Simulation summary

Cl adsorbed on clean Pd(111), coverage 11.4 nm⁻², surface unit cell of 0.79 nm² by r2SCAN+rVV10 (remark: a rebuilt layer, which a real surface needn't reach; from a provisional projection; its electronic state is in doubt; r2SCAN+rVV10's magnetism here may be an artefact) → mean ICOHP of the intact back bonds to Pd before the modification (surface Pd bonded to 1 Cl of the added atoms) -0.90 eV, mean ICOHP of the intact back bonds to Pd after the modification (surface Pd bonded to 1 Cl of the added atoms) -0.87 eV